Calculations on trigonal AlRu₂O₆ (P321) with r2SCAN meta-GGA yield a shear modulus of 134 GPa and a Young's modulus of 340 GPa.